Calculated properties

| Crystal | Symmetry | Case | Functional | Wire-grid extinction ratio at 365 nm [dB] | Wire-grid transmittance at 365 nm [%] |
|---|---|---|---|---|---|
| Sc2Os5B4 | Pbam | gap: HSE06, wavelength: 365, period: 100, width: 30, height: 200 | Meep, on r2SCAN | 65.7 | 48 |
| monoclinic K₂Ta₃Cl₉ | C2/m | - | Meep, on r2SCAN with the gap of HSE06 | 10.2 | 76 |
| monoclinic Mg₃FeO₄ | C2/m | - | Meep, on r2SCAN+U with the gap of HSE06 | 0.1 | 96 |
| orthorhombic ScCoB₄ | Pbam | - | Meep, on r2SCAN | 31.7 | 65 |
| tetragonal HfTaN | P4/nmm | - | Meep, on r2SCAN | 18.5 | 68 |
| Y2Cu2Hg | Cmmm | - | Meep, on r2SCAN | 24.5 | 65 |
| PuFeAl | C2/m | - | Meep, on r2SCAN | 28.8 | 66 |
| cubic La₆TbTe₈ | Fm3̄m | - | Meep, on r2SCAN | 11.1 | 77 |
| monoclinic SrPd₃Bi₂ | C2/m | - | Meep, on r2SCAN+rVV10 | 23.8 | 65 |
| popovite (Cu₅O₂(AsO₄)₂) | - | - | Meep, on r2SCAN+U with the gap of HSE06 | 0.8 | 94 |
| double perovskite Ba₂MnWO₆ | - | - | Meep, on r2SCAN+U with the gap of HSE06 | 0.5 | 95 |
| orthorhombic HfZnAl | Imma | - | Meep, on r2SCAN | 33.1 | 65 |